DFT results

With r²SCAN, we obtain for the (01-15) LN-type ZnTiO3 surface (outermost layer O, subsurface Zn and, on the other side, outermost layer O, subsurface TiO) an avg. surface energy γs of 1.20 J/m^2 and a tensile surface stress averaged over both faces and all in-plane directions of 0.4 N/m. With r²SCAN, we obtain for the (01-12) Ti8CN4 surface (R-3m) (outermost layer Ti4CN2, subsurface Ti4N2 and, on the other side, outermost layer Ti4N2, subsurface Ti4CN2) an avg. surface energy γs of 1.89 J/m^2 and a tensile surface stress averaged over both faces and all in-plane directions of 3.0 N/m. With r²SCAN, we obtain for the (0001) PrPdSn surface (P-62m) (outermost layer Pd2Sn3, subsurface Pr3Pd and, on the other side, outermost layer Pr3Pd, subsurface Pd2Sn3) an avg. surface energy γs of 1.37 J/m^2 and a tensile surface stress averaged over both faces and all in-plane directions of 1.1 N/m. With r²SCAN, we obtain for the (100) Fe2AuAl3 surface (P4/mmm) (outermost layer Fe2Au, subsurface 3 Al and, on the other side, outermost layer 3 Al, subsurface Fe2Au) an avg. surface energy γs of 1.89 J/m^2 and a tensile surface stress averaged over both faces and all in-plane directions of 1.8 N/m. Calculations on the (100) TiNbIr2 surface (P4/mmm) (outermost layer TiNb, subsurface 2 Ir and, on the other side, outermost layer 2 Ir, subsurface TiNb) with r²SCAN yield an avg. surface energy γs of 2.86 J/m^2 and a tensile surface stress averaged over both faces and all in-plane directions of 2.5 N/m. With r2SCAN+rVV10, we obtain for the (100) BiSb3Te6 surface (Cm) (outermost layer 2 Te, subsurface Sb) an avg. surface energy γs of 0.16 J/m^2, a cleavage energy of 20.4 meV/Å² and a tensile surface stress averaged over both faces and all in-plane directions of 0.2 N/m. With r²SCAN, we obtain for the (001) Sc8CoNi2 surface (C2/m) (outermost layer a half layer of Sc, subsurface ScNi and, on the other side, outermost layer a half layer of Sc, subsurface Sc and Co) an avg. surface energy γs of 1.52 J/m^2 and a tensile surface stress averaged over both faces and all in-plane directions of 1.6 N/m. With r²SCAN, we obtain for the (110) surface of beta-MgPd3 (Pm-3m) (ending in MgPd over 2 Pd and, on the other side, ending in 2 Pd over MgPd) an avg. surface energy γs of 1.60 J/m^2 and a tensile surface stress averaged over both faces and all in-plane directions of 1.3 N/m. With r²SCAN, we obtain for the (01-12) Ba4ZrO6 surface (R-3c) (outermost layer a half layer of Ba, subsurface O) an avg. surface energy γs of 0.80 J/m^2 and a tensile surface stress averaged over both faces and all in-plane directions of 0.8 N/m. With r2SCAN+rVV10, we obtain for the (101) BaPt2P surface (I41/amd) (outermost layer Pt, subsurface Ba and, on the other side, outermost layer Ba, subsurface P) an avg. surface energy γs of 1.05 J/m^2 and a tensile surface stress averaged over both faces and all in-plane directions of 0.0 N/m. With r2SCAN+rVV10, we obtain for the (110) MgSnAsP surface (Cc) (outermost layer a half layer of As, subsurface Mg and, on the other side, outermost layer a half layer of As, subsurface Mg, As and Sn) an avg. surface energy γs of 0.89 J/m^2, an offset of the empty surface band minimum below the bulk CBM of 0.34 eV and a tensile surface stress averaged over both faces and all in-plane directions of 2.0 N/m. With r²SCAN, we obtain for the (001) Sc3Ni2Si4 surface (Pnma) (outermost layer Sc, subsurface Si and Si and, on the other side, outermost layer Sc, subsurface Ni) an avg. surface energy γs of 1.99 J/m^2 and a tensile surface stress averaged over both faces and all in-plane directions of 0.7 N/m. With r²SCAN, we obtain for the (101) CuGe2As3 surface (Imm2) (outermost layer CuGe2, subsurface 2 As and, on the other side, outermost layer As, subsurface 2 As) an avg. surface energy γs of 0.64 J/m^2 and a tensile surface stress averaged over both faces and all in-plane directions of 0.9 N/m. With r²SCAN, we obtain for the (110) Fe6Ge5 surface (C2/m) (outermost layer a half layer of FeGe, subsurface Ge and, on the other side, outermost layer a half layer of FeGe, subsurface 2 Ge) an avg. surface energy γs of 1.41 J/m^2 and a tensile surface stress averaged over both faces and all in-plane directions of 1.7 N/m. With r²SCAN, we obtain for the (11-20) Sr3Ga3SbSi2O14 surface (P321) (outermost layer 2 Sr, subsurface 2 O and, on the other side, outermost layer Ga, subsurface 2 O) an avg. surface energy γs of 1.57 J/m^2 and a tensile surface stress averaged over both faces and all in-plane directions of -0.1 N/m. With r²SCAN, we obtain for the (110) Y6Zn23 surface (Fm-3m) (outermost layer a half layer of Zn, subsurface 2 Y and, on the other side, outermost layer a half layer of Zn, subsurface Y2Zn11) an avg. surface energy γs of 1.30 J/m^2 and a tensile surface stress averaged over both faces and all in-plane directions of 1.5 N/m. With r²SCAN, we obtain for the (111) Sr8Rh5 surface (Pm-3m) (outermost layer Rh, subsurface 4 Sr and, on the other side, outermost layer 4 Sr, subsurface 4 Rh) an avg. surface energy γs of 0.55 J/m^2 and a tensile surface stress averaged over both faces and all in-plane directions of 1.8 N/m. Calculations on the (001) GdCo2Ge2 surface (I4/mmm) (outermost layer Ge, subsurface 2 Co and, on the other side, outermost layer Gd, subsurface Ge) with r²SCAN yield an avg. surface energy γs of 1.44 J/m^2 and a tensile surface stress averaged over both faces and all in-plane directions of 0.1 N/m. With r²SCAN, we obtain for the (110) CuRhSnS4 surface (Imma) (outermost layer a half layer of Cu, subsurface S) an avg. surface energy γs of 0.65 J/m^2, an offset of the empty surface band minimum below the bulk CBM of 0.11 eV and a tensile surface stress averaged over both faces and all in-plane directions of 0.2 N/m. With r²SCAN, we obtain for the (001) surface of YMnRuSi2 (I-4m2) (ending in half a plane of Y over Si) an avg. surface energy γs of 1.97 J/m^2 and a tensile surface stress averaged over both faces and all in-plane directions of 0.5 N/m. Calculations on the (111) surface of La3Os2O10 (C2/m) (ending in half a plane of O over O, O, La, OsO, O and O and, on the other side, ending in half a plane of O over O, La, OsO, O and O) with r²SCAN yield an avg. surface energy γs of 0.84 J/m^2 and a tensile surface stress averaged over both faces and all in-plane directions of 0.5 N/m. Calculations on the (02-21) surface of Ba3SrIrO6 (R-3c) (ending in O over BaSrO (out of BaSrO2) and O and, on the other side, ending in O (out of BaSrO2) over O, Ba, Ir, Ba, O, O, BaSrO2 and O) with r²SCAN yield an avg. surface energy γs of 1.05 J/m^2 and a tensile surface stress averaged over both faces and all in-plane directions of 0.5 N/m. Calculations on the (0001) DyZn5 surface (P6/mmm) (outermost layer 3 Zn, subsurface DyZn2 and, on the other side, outermost layer DyZn2, subsurface 3 Zn) with r²SCAN yield an avg. surface energy γs of 1.32 J/m^2 and a tensile surface stress averaged over both faces and all in-plane directions of 2.9 N/m. With r²SCAN, we obtain for the (101) surface of Sc2Mg2CuAgAu2 (P-4m2) (ending in half a plane of CuAg over 2 Sc and, on the other side, ending in half a plane of CuAg over 2 Mg) an avg. surface energy γs of 1.26 J/m^2 and a tensile surface stress averaged over both faces and all in-plane directions of 1.3 N/m.